Within DD-PBE0 on HSE06 geometries, Ni on La's site in hexagonal La2O3 (space group P-3m1) (charge 0, spin 3/2, about C3v symmetry, nucleus: Ni with 4 O at 1.86 to 1.94 Å, part of the defect and with the most spin) (remark: not checked against measurements) is found to have a NQCC of ⁶¹Ni of -38.9 MHz.
A Pt atom occupying a Zn lattice site in wurtzite ZnO (space group P6_3mc, no. 186) (total magnetic moment 1 μB for q = +1 and 0 μB for q = 0) was studied in DFT-HSE06 (remark: the spin is unsure; from an extrapolated curve; such barriers missed their lab check, and real ones can be far lower), where its classical hole trapping barrier from configuration-coordinate potential energy curves, defect charge 0 before capture equals 0.16 eV.
Within r²SCAN+rVV10, an Al atom (bonded to O and 2 C, and to F of the surface) of intact adsorbed AlMe2(OiPr) on dimerized Si(100) (2×1) with a monolayer of F, one on each dimer atom (adsorbed at a surface density of 0.85 × 10¹⁴ per cm²) (remark: at best metastable, as a reacted form is lower) is found to have an Al-O bond distance of 1.89 Å, an Al-C bond distance of 1.94 Å, a bond length between adsorbate Al and surface F of 1.86 Å and a vertical position with respect to the top non-H surface atom prior to adsorption of 1.4 Å.
Within harmonic transition-state theory on rev-vdW-DF2, the elementary step Al(CH3)3(ads) + CuCl(ads) → Al(CH3)3Cl(ads) + Cu(ads) on η2-CuAl(001) (Al/Cu termination, axes b < c < a) (remark: this method missed its lab check on barriers; only an estimate, as no saddle converged; further bonds break past the saddle) is found to have a log10 of the forward rate constant in s⁻¹ at 200 °C, per site at unit coverages of 5.6, a log10 of the forward rate constant in s⁻¹ at 300 °C, per site at unit coverages of 7.0, a log10 of the forward rate constant in s⁻¹ at 400 °C, per site at unit coverages of 7.9 and a log10 of the reverse reaction rate per site in s⁻¹ at unit coverages and 300 °C of 10.6.
Within DFT-HSE06, In-on-P substitution close to the interface of a pseudomorphic In0.5Ga0.5As layer on InP(001) (5.2 Å into the InP from interface 1, site bonded to 4 In) (remark: one site in one model; this method missed its lab check) is found to have a (+1/0) charge transition level above the VBM of In0.5Ga0.5As of 0.14 eV, an E_C − E_t (+1/0, In0.5Ga0.5As) of 0.37 eV, a (+1/0) charge transition level above the VBM of InP of 0.60 eV, an E_C − E_t (+1/0, InP) of 0.72 eV, a (0/-1) charge transition level above the VBM of In0.5Ga0.5As of 0.47 eV and an E_C − E_t (0/-1, In0.5Ga0.5As) of 0.05 eV.
Within DFT-r2SCAN, an O atom (bonded to 4 Zn; 3.81 Å from the defect) at interstitial H (charge -1; as a hydroxyl; nearest metals Zn at 2.3 Å, Zn at 2.6 Å, In at 2.7 Å, In at 2.9 Å and In at 2.9 Å) in amorphous In-Ga-Zn oxide (In:Ga:Zn = 5:1:6) (remark: such values missed their lab check; a learned potential made the glass; it may ionize in a larger cell; metals trap two of the electrons, and in HSE06 such forms are almost never as stable as charge +1; includes a lasting rearrangement of the glass) is found to have a ¹⁷O quadrupole coupling C_Q (eQV_zz/h) of -1.93 MHz and a quadrupolar asymmetry of 0.86.
Within r²SCAN+rVV10, the band of the O-H stretch of hydrogen-bonded OH bonded to Si (3 modes per cell) at the reacting site before the step O-H* + HfCl4 → O-HfCl3* + HCl on β-Si3N4(0001) with 6.0 OH and 6.0 NH per nm² (1.5 nm² cell) is found to have a mean length of the bonds involved in the stretch of 0.971 Å, a Cartesian IFC between the bonded atoms in the bond direction of 44.0 eV/Å² and a length of the H···N hydrogen bond of 2.00 Å.
Within DFT-r2SCAN, W-doped cubic SrTiO3 (Pm-3m) with 6.25% of the Ti sites substituted (1.0×10²¹ cm⁻³) (periodic charge-neutral doping, pristine r2SCAN lattice constants, SOC not included) (remark: not checked against measurements) is found to have a penetration of the Fermi level into the conduction band of the impurity-free host with as many electrons in a uniform positive background of 0.227 eV.
Within PBEsol on r²SCAN geometries, vacancy-mediated Bi diffusion in vanadium nitride (VN) (space group P-6m2, no. 187) (occupying the N lattice site, associated with a missing N atom) (remark: the same calculation in r2SCAN missed its lab check; a structure wasn't relaxed in its final electronic state; an upper bound) is found to have a Q at fixed vacancy concentration of 3.41 eV.
The etch step (*Ge)SiCl3 + HCl(g) → *GeH + SiCl4(g) (HCl breaking the last Si-Ge back bond) on Ge(111) with a monolayer of H (one on each outermost Ge atom) (1.25 nm² supercell) was studied in HSE06-D3(BJ)//r²SCAN+rVV10 (remark: its k-points omit Γ, so the gap may be too wide), where its computed thin-slab bandgap (before the etch step, surface states included) equals 1.82 eV, its pre-reaction highest occupied energy level of the slab with respect to vacuum equals -5.17 eV, its vacuum-aligned LUMO level of the starting slab equals -3.34 eV, its computed band gap of the thin slab at the transition state, including surface states equals 1.55 eV, its computed post-step slab gap (thin slab, incl. surface states, free of gaseous products) equals 1.82 eV and its top of the slab's occupied states relative to vacuum at the end of the step, with any evolved gas removed equals -4.87 eV.
Within DFT (LDA), the zinc blende polymorph of Al0.67Sc0.33N with an anion-site As fraction of 4.17% (no applied stress, one SQS realization with cell contents Al32Sc16N46As2) (remark: not checked against measurements) is found to have an energy above the wurtzite phase of 104.4 meV per formula unit.
Within PBEsol on rescaled r²SCAN geometries, the substitutional-interstitial V-C pair (V on the Cu site) in Cu (space group Fm-3m, no. 225) (108-site supercell, pair separation 1.83 Å, 4 common host neighbors, C coordinated by 5 Cu) (remark: not checked against measurements) is found to have an E_b (positive if bound) of 1.157 eV.
the gas-phase abstraction WH2Cp2 + F → WHCp2 + HF was studied in transition-state theory with Eckart tunneling on ωB97M-V//ωB97X-D3(BJ) (remark: not checked against measurements; in ωB97M-V at 300 °C it's limited by collisions, so only an upper bound; overstated, as the saddle lies below the reactants; strong spin-orbit coupling is left out), where its log10 of the high-pressure-limit rate constant (cm³ molecule⁻¹ s⁻¹) at 100 °C equals -9.3, its log10 of the high-pressure-limit rate constant (cm³ molecule⁻¹ s⁻¹) at 200 °C equals -9.2, its log10 of the high-pressure-limit rate constant (cm³ molecule⁻¹ s⁻¹) at 300 °C equals -9.2 and its log10 of the high-pressure-limit rate constant (cm³ molecule⁻¹ s⁻¹) at 400 °C equals -9.2.
Ru at an interstitial site in zircon (ZrSiO4) (at the global minimum of its migration energy profile) was studied in DFT-PBEsol (remark: a rival form or path lies close; the supercell may bias an open shell's anisotropy; not checked against measurements), where its lowest eigenvalue of the elastic dipole tensor in charge state +1, with the Fermi level at the VBM (positive for lattice expansion) equals 6.3 eV, its second-largest principal value of the elastic dipole tensor P_ij at q = +1 with the Fermi level at the valence band edge (positive sign for expansion) equals 12.1 eV and its largest principal value of the elastic dipole tensor in charge state +1 with the Fermi level at the VBM (positive for lattice expansion) equals 15.9 eV.
Within r²SCAN+rVV10//rev-vdW-DF2, the reaction Hf(CH3)2(Cp)* → Hf(CH3)2* + (Cp)* on Si-terminated HfSi(210) (axes b < c < a) (remark: this method puts whole depositions too far uphill) is found to have a reaction energy for separately adsorbed reactants and products of 0.98 eV.
A Ta atom occupying a Hf lattice site adjacent to N at an interstitial site in baddeleyite-type HfO2 (charge -3, spin 1/2, about C1 symmetry, nucleus: Ta with 6 O at 1.98 to 2.33 Å and 1 N at 2.10 Å, part of the defect and with the most spin) was studied in DD-PBE0 on HSE06 geometries, where its integrated spin magnetization in the atom's Voronoi volume equals 0.651 electrons.
Hf/β-Mo2N(001) (single adatom, clean surface) was studied in transition-state theory on r²SCAN+rVV10 with rev-vdW-DF2's prefactor (remark: this method missed its lab check on barriers; the slab's magnetism may be an artefact), where its k_hop per path along the easiest direction (T = 25 °C) equals 0.00077 s⁻¹, its k_hop per path along the easiest direction (T = 100 °C) equals 0.87 s⁻¹, its k_hop per path along the easiest direction (T = 250 °C) equals 2600 s⁻¹ and its k_hop per path along the easiest direction (T = 400 °C) equals 220000 s⁻¹.
the gas-phase dissociative electron attachment e⁻ + VHEt3 → VEt3 + H⁻ was studied in CCSD(T)//ωB97X-D3(BJ) (remark: not checked against measurements; some of this molecule's thresholds have a large triples correction), where its thermodynamic threshold energy at 0 K equals 1.54 eV.
Within r²SCAN ΔSCF on r²SCAN+rVV10 geometries, a C atom (in C6H16HfN2; bonded to 3 H and C; C-C 1.52 Å) of the adsorbed product of the step O-H* + O-Hf(NEtMe)3* → (O)2Hf(NEtMe)2* + HNEtMe (earlier: Hf(NEtMe)4 binds at O-H and loses NEtMe as HNEtMe) on monoclinic ZrO2(001) hydroxylated to 7.5 bridged OH groups/nm² (adsorbed at a surface density of 0.93 × 10¹⁴ per cm²) (remark: not checked against measurements; the product may have lower forms) is found to have a BE(C 1s) − BE(C 1s of C bonded to 3 H and one C in Hf(NEtMe)4 gas) of 0.01 eV, an initial-state C 1s core-level binding-energy shift (reference: C bonded to 3 H and C in gaseous Hf(NEtMe)4) of 0.86 eV and a final-state part of the C 1s binding-energy shift vs. C bonded to 3 H and C in gas-phase Hf(NEtMe)4 of -0.85 eV.
Within ωB97M-V//ωB97X-D3(BJ), the gas-phase protolysis Sn(CH3)2Cl2 + HCl → Sn(CH3)Cl3 + CH4 is found to have a ΔH_rxn at 298 K of -89.8 kJ mol⁻¹, a reaction Gibbs energy Δ_rG at 100 °C and 1 bar of -85.0 kJ mol⁻¹, a reaction Gibbs energy Δ_rG at 200 °C and 1 bar of -83.6 kJ mol⁻¹, a reaction Gibbs energy Δ_rG at 300 °C and 1 bar of -81.9 kJ mol⁻¹ and a reaction Gibbs energy Δ_rG at 400 °C and 1 bar of -80.1 kJ mol⁻¹.
Within B3LYP-D4/C-PCM, the aqueous cleavage of the Si-N bond of Si(NH2)2(OH)-N(SiH3)2 (a cluster model of silicon nitride) by F⁻ with NH4⁺ (3 further explicit waters, etchant at 1 mol/L, its parts already together, associative path) (remark: this method missed its lab check; probably overstates the barrier, as another protonated group would leave first; ωB97M-V's Si-N barriers are far below those from measured etch rates) is found to have a ΔG at 25 °C from the lower to the upper of the two points defining the ωB97M-V barrier of 68.8 kJ mol⁻¹.
copper grain-boundary diffusion along the CSL Σ5 (310)[001] symmetric tilt boundary in face-centred cubic aluminum was studied in DFT-PBEsol (remark: the same calculation in r2SCAN missed its lab check), where its E(substitutional Cu) − E(most stable Cu state there) equals 0.19 eV, its energy of the Cu–vacancy pair on the Al lattice sites above the Cu ground-state configuration there equals 0.57 eV and its ΔE of the Cu interstitial or interstitialcy vs. the most stable Cu configuration there equals 0.00 eV.
The etch step NF3(g) → F (on 1 Al) + NF2 (on 1 O), with the surface's O-Al and O-Al formed (NF3 breaking its N-F bond) on clean (0001)-oriented α-Al2O3 slab (surface unit cell of 1.37 nm²) was studied in r²SCAN+rVV10, where its ZPE(TS) − ZPE(adsorbed state) equals -0.04 eV, its ZPE(TS) − ZPE(separated reactants) equals 0.01 eV, its zero-point correction to the adsorption energy before reaction equals 0.05 eV and its zero-point energy correction to the reaction energy, from separated reactants to product equals 0.04 eV.
AlHCl2* dissociation to AlCl2* + H* at the (0001) surface of cobalt was studied in optB88-vdW//rev-vdW-DF2 (remark: the same calculation in rev-vdW-DF2 missed its lab check; a bond is so stretched that an adsorbate may be little more than its pieces; no saddle, as the path falls straight to the products; the top lies below the separated reactants or products), where its top of the proposed energy profile, referenced to the adsorbed reactant equals -0.05 eV.